First-principles data

According to DFT (PBEsol), Zn2Al3GaO8 in R-3m, No. 166 has an electron effective mass of 0.32 m_e. At the DFT-LDA level, strontium gallate in C2, No. 5 shows an electron effective mass of 0.34 m_e. According to DFT (r2SCAN), InAl2P2N in Imm2, No. 44 has an electron effective mass of 0.19 m_e. According to DFT (r2SCAN), Cs2AgTaSe4 in Fddd has an electron effective mass of 2.88 m_e.